DFT results

With r²SCAN, we obtain for C diffusion in bulk fcc Cu (remark: this method missed its lab check) an Ea (diffusion, incl. any defect formation) of 1.16 eV. Calculations on an O atom (bonded to 3 Ga at 1.96 to 2.02 Å and 1 In at 2.24 Å; 3.0 Å from the defect's centre; 6.3 Å into the amorphous InGa3Zn2O8 from the other interface) at interstitial O (charge -2; 6.5 Å into the amorphous InGa3Zn2O8 from the interface) in a stack of amorphous Al2O3 on amorphous InGa3Zn2O8 with HSE (remark: one small model of the interface; includes a wider rearrangement of the stack; atoms move off their sites) yield an IAO-derived net atomic charge q(O) in the ground state of -0.80 e. Calculations on zirconium replacing one molybdenum atom 4.6 Å below the tetragonal MoSi2(110) surface terminated by molybdenum and silicon with rev-vdW-DF2 yield a height h of Zr above the top atoms of the bare surface of -4.51 Å, a distance of Zr from the ideal lattice position of 0.05 Å, a r(Zr–nearest Si) of 2.67 Å, a r(Zr–nearest Mo) of 3.22 Å, a Bader charge on Zr of 1.12 e and a maximum displacement of the host atoms of 0.12 Å. Calculations on an In atom (with a share of the trapped electrons; neighbours O at 2.17, 2.24, 2.27, 2.28 and 2.42 Å; nearest metal Zn at 2.87 Å; 4.22 Å from the defect) at interstitial H (charge -1; as a hydroxyl; nearest metals Zn at 2.3 Å, Zn at 2.4 Å, Ga at 2.7 Å, Zn at 2.9 Å and Ga at 3.0 Å) in amorphous mixed oxide of indium, gallium and zinc in the atomic proportions 2:1:3 with LAK on r2SCAN geometries (remark: such values missed their lab check, which had only other elements; a learned potential made the glass; it may ionize in a larger cell; metals trap two of the electrons, and in HSE06 such forms are almost never as stable as charge +1) yield a QCC C_Q for In-115 of 199 MHz and an asymmetry ηQ of the quadrupole coupling tensor of 0.81. Calculations on Si–H bond cleavage in the silicon cluster model SiH(SiH3)(OH)-H by HF2⁻ in aqueous solution (explicit solvation by 3 further H2O, 1 mol dm⁻³ etchant, by an associative mechanism) with ωB97M-V/SMD//B3LYP-D4 (remark: this method missed its lab check) yield an electronic energy of the reactant complex relative to the isolated reactants of -36.3 kJ mol⁻¹, an electronic energy of the Si–F bond-forming first transition state with respect to the separated reactants of -8.8 kJ mol⁻¹, a relative electronic energy of the adduct intermediate (separated reactants set to zero) of -26.7 kJ mol⁻¹, a ΔE‡_elec (separated reactants → TS2, Si–H bond rupture with H transfer) of 0.2 kJ mol⁻¹ and an electronic energy change from the isolated reactants to the product complex of -130.2 kJ mol⁻¹. Calculations on the aqueous cleavage of the Y-O bond of YCl2(H2O)-OY(OH)2(H2O) (a cluster model of Y2O3) by H2O2 (keeping its O-O bond) (3 further explicit waters, etchant at 1 mol/L, a path on which the metal first binds the new group) with PBE0-D3(BJ)/SMD//B3LYP-D4 (remark: this method missed its lab check; includes the metal's uptake of water; the metal may hold too few waters; forms with a further bridge, which can be much lower, were left out) yield a free energy of the Y–O bond-forming transition state TS1 relative to the isolated reactants at 25 °C of -65.1 kJ mol⁻¹, a Gibbs free energy of the second intermediate (bond intact, new non-water ligand on the metal) relative to the separated reactants at 25 °C of -95.9 kJ mol⁻¹, a Gibbs energy ΔG at 25 °C of transition state 3 (yttrium–oxygen bond cleavage accompanied by hydrogen transfer) referenced to infinitely separated reactants of -58.7 kJ mol⁻¹ and a Gibbs free energy change from the separated reactants to the product complex at 25 °C of -73.2 kJ mol⁻¹. Calculations on an In atom (bonded to 6 O at 2.07 to 2.48 Å) in amorphous In-Ga-Zn oxide (In:Ga:Zn = 10:1:1) (defect-free, quenched sample 7) with r²SCAN (remark: such values missed their lab check, which had only other elements; a learned potential made the glass) yield a QCC C_Q for In-115 of -315 MHz and an asymmetry ηQ of the quadrupole coupling tensor of 0.80. Calculations on O3/a-Ta2O5 with 4.7 surface OH groups per nm² (intact molecule, surface coverage 0.79 nm^-2) with rev-vdW-DF2//r2SCAN+rVV10 (remark: not checked against measurements; the gap nearly closes, so it's sensitive to the cell and method; one small patch, and a learned potential made the glass; the surface is metastable, as it has a lower form) yield an adsorption energy E_ads (negative = exothermic) of -0.40 eV. Calculations on I trapped at a vacancy of Ti in Ti2N (P42/mnm) (I next to 8 Ti and 2 N, host N displaced off the lattice sites) with r²SCAN yield an I LVM energy (lowest of 3 modes, fixed host) of 15 meV, an I vibrational energy ħω (middle of three modes, frozen host lattice) of 19 meV and an energy of the highest of the three local vibrational modes of I in a frozen host lattice of 22 meV. With ωB97M-V/SMD//B3LYP-D4, we obtain for the intermediate of the HF2⁻ anion cleaving the Si-C linkage of Si(CH3)(OH)2-CH3, an OSG low-k cluster model, in water (3 further explicit waters, etchant at 1 mol/L, associative path; at this point: adduct) a Wiberg bond order between the central Si and the leaving C of 0.79, an IAO charge on the central Si atom of 1.71 e, a leaving-carbon IAO charge of -0.91 e and a Wiberg bond index of the newly formed Si–F bond of 0.46. Calculations on a free-standing (-111) slab of monoclinic (P21/c) HfO2 with 6 cation layers (with 2 H2O taken up on each face, doped with 1 Si for Hf per 44 Å² cell, dopants in the outermost cation layer) with r2SCAN+rVV10 (remark: not checked against measurements; includes a lasting rearrangement of the host) yield a mean doping-induced bond-vector change in cation layer 1 from the dopant-side face of 0.49 Å, a mean doping-induced bond-vector change in cation layer 2 from the dopant-side face of 0.09 Å, a mean doping-induced bond-vector change in cation layer 3 from the dopant-side face of 0.04 Å, a mean doping-induced bond-vector change in cation layer 4 from the dopant-side face of 0.02 Å, a mean doping-induced bond-vector change in cation layer 5 from the dopant-side face of 0.01 Å and a mean doping-induced bond-vector change in cation layer 6 from the dopant-side face of 0.00 Å. Calculations on the reaction In-O-H* + Sn(NMe2)4 → In-O-Sn(NMe2)3* + HNMe2 (next cycle's ligand exchange; following O-H* + InMe3 → O-InMe2* + CH4 and then O-InMe2* + H2O → O-InMe(OH)* + CH4 and then O-InMe(OH)* + H2O → O-In(OH)2* + CH4; the grafted In is bonded to one O and one OH of the surface) on (101) surface of α-cristobalite SiO2 with 4.9 Q³ silanols per nm² (simulation box cross-sectional area: 1.63 nm2) with transition-state theory on rev-vdW-DF2//r2SCAN+rVV10 (remark: r2SCAN+rVV10 missed its lab check on barriers; a barrierless path may exist; a higher saddle may lie on the way; a lower path may exist; the products lie above the transition state; the starting surface has a lower form) yield a log_10 k(100 °C) for barrier crossing by the adsorbed reactant (k in s⁻¹) of 7.4, a log_10 k(200 °C) for barrier crossing by the adsorbed reactant (k in s⁻¹) of 8.6, a log_10 k(300 °C) for barrier crossing by the adsorbed reactant (k in s⁻¹) of 9.4 and a log_10 k(400 °C) for barrier crossing by the adsorbed reactant (k in s⁻¹) of 10.0.